Simulation summary

PBEsol predicts that cubic Sr4GeBr4 (P-43m, No. 215) (in the unit cell of Ca4GeBr4) has a theoretical band gap Eg of 0.22 eV.
PBE predicts that TiPt3Si4 (Pm) (+1.5% biaxial strain in the (001) plane) has a theoretical band gap Eg of 0.00 eV.